Simulation summary

Formula; Case; Theory; Remark; Result
clean TiN(100) surface; "reaction HfCl4 → HfCl4* (between the inhibitors) at a full inhibitor layer of butanal (bound by butanal → C4H7O* + ½ H2; 5.6 per nm²), less one molecule per cell,, A = 1.78 nm² per cell"; optB88-vdW//r²SCAN+rVV10; "not checked against measurements; the top may be a constrained point on the way into the layer"; "apparent barrier (transition state vs. separated reactants) -0.39 eV; activation barrier relative to the adsorbed state 0.10 eV"
ferroelectric orthorhombic ZrO2; point defect P_i; HSE06; "a lower state may be missing; the guest may have taken a host atom's site; the host's gap may be too narrow; this method missed its lab check"; "(3−/+) level relative to the valence band maximum 3.88 eV; (3−/+) level's depth below the conduction band minimum 1.65 eV"